Simulation summary

CuAg3I4 (P-43m) by DFT-PBEsol → birefringence (extraordinary less ordinary index) 0.000
vacancy-ordered double perovskite Rb2ZrCl6 (Fm-3m), on the lattice of Rb2TiCl6 by WC → hole mass (harmonic mean over directions) 1.661 m_e